{"compound": "half-Heusler LiMgSb", "space_group": "F-43m", "method": "DFT-r2SCAN", "maximum zone-center phonon frequency without the nonanalytic correction [cm⁻¹]": 279, "wavenumber of the most intense infrared absorption band [cm⁻¹]": 219, "fraction of the total IR intensity in the strongest line [%]": 86, "integrated intensity of the strongest infrared band [km/mol per formula unit]": 858, "summed intensity of all IR-active modes per unit volume [km/mol per Å³]": 13.73}
{"compound": "Zr2Nb5Zn", "space_group": "P4/mmm", "method": "DFT-PBEsol", "ρ(300 K) for 8 nm × 8 nm wire [μΩ·cm]": 35.2}
{"compound": "Sr3CdZn5O9", "space_group": "Cc", "method": "r2SCAN, for one domain at 0 K", "unsigned longitudinal piezoelectric modulus d in the c direction [pC/N]": 23.4}
{"compound": "LiSrP", "space_group": "P4/nmm", "system": "start: r²SCAN", "method": "G₀W₀@r2SCAN", "smallest vertical quasi-particle gap at the G₀W₀ level with an r²SCAN reference [eV]": 1.94, "direct QP gap minus fundamental QP gap (G_0W_0 from r2SCAN) [eV]": 0.00}
{"compound": "CoCu7Be8", "space_group": "Pm-3m", "method": "DFT-r2SCAN", "magnetization M [Bohr magnetons per atom]": 0.08}
{"compound": "Nb4ZnGaC2", "space_group": "P-6m2", "method": "DFT-r2SCAN", "ρ_calc [g cm⁻³]": 7.59, "energy relative to the most stable decomposition products [meV atom⁻¹]": 45, "cohesive energy [eV per atom]": 6.18, "D(EF) [per eV per atom]": 0.37}
{"compound": "BaAg2", "space_group": "P6/mmm", "method": "DFT-r2SCAN", "α_sol (flat surface) [%]": 43, "LSPR quality factor −ε′/ε″ (λ = 633 nm)": 0.62, "optical reflectivity at a wavelength of 633 nm [%]": 59, "light transmittance τv for a 10-nm-thick layer [%]": 41}
{"compound": "NaAsTe2", "space_group": "P2_1", "method": "r2SCAN+rVV10", "energy relative to the most stable decomposition products [meV atom⁻¹]": 37}
{"compound": "SnMoO3F2", "space_group": "P1", "system": "gap: G0W0, wavelength: 589, thickness: 500", "method": "r2SCAN with independent particles and G0W0's gap, at long wavelengths", "n(0) (IPA)": 1.98, "Δn(ω→0) in the IPA": 0.209}
{"compound": "MoO3·H2O", "space_group": "P2_1", "method": "r2SCAN+rVV10, at 0 K, by one route", "Psp [μC cm⁻²]": 36.4}
{"compound": "MgPdS2Cl2", "space_group": "P-3m1", "system": "temperature: 300", "method": "r2SCAN+rVV10", "vdW-corrected r2SCAN phonon thermal conductivity κph in the direction of best heat conduction at 300 K [W m⁻¹ K⁻¹]": 34.1, "r2SCAN-BTE orientationally averaged lattice thermal conductivity at 300 K in the isotopically pure limit [W m⁻¹ K⁻¹]": 24.44, "Γ_4ph/Γ_total of heat-carrying phonons at 300 K (r2SCAN, BTE) [%]": 8, "mean free path above which phonons carry half of the heat at 300 K (Boltzmann transport, r²SCAN) [nm]": 68.6}
{"compound": "HfGaAlSi", "space_group": "I-4m2", "method": "DFT-r2SCAN", "ρ_calc [g cm⁻³]": 7.78, "cohesive energy [eV per atom]": 4.73, "D(EF) [per eV per atom]": 0.391}
{"compound": "Be2AlF7", "space_group": "R-3", "method": "HSE06, on the structure from r2SCAN+rVV10, of the electrons alone, at long wavelengths", "refractive index n (HSE06)": 1.312, "HSE06-calculated refractive-index anisotropy Δn": 0.006}
{"compound": "Zn2GaTaN4", "space_group": "I-4", "system": "temperature: 300", "method": "DFT-r2SCAN", "lattice contribution to the thermal conductivity at 300 K, maximized over direction (Boltzmann equation, r2SCAN functional) [W m⁻¹ K⁻¹]": 47.58, "r2SCAN-BTE orientationally averaged lattice thermal conductivity at 300 K in the isotopically pure limit [W m⁻¹ K⁻¹]": 47.51, "Γ_4ph/Γ_total of heat-carrying phonons at 300 K (r2SCAN, BTE) [%]": 5, "mean free path above which phonons carry half of the heat at 300 K (Boltzmann transport, r²SCAN) [nm]": 211.2, "κph,a (300 K, r2SCAN BTE) [W m⁻¹ K⁻¹]": 43.17, "κ_lat,b (300 K, BTE, r2SCAN) [W m⁻¹ K⁻¹]": 43.17}
{"compound": "RuRhSb2", "space_group": "Pmn21", "method": "r2SCAN+rVV10", "ρ_calc [g cm⁻³]": 10.16, "energy relative to the most stable decomposition products [meV atom⁻¹]": -14, "cohesive energy [eV per atom]": 4.92, "D(EF) [per eV per atom]": 0.20}
{"compound": "CH3NH3SnI3", "space_group": "R3m", "method": "r2SCAN+rVV10", "ρ_calc [g cm⁻³]": 3.65, "energy relative to the most stable decomposition products [meV atom⁻¹]": 45, "cohesive energy [eV per atom]": 3.25}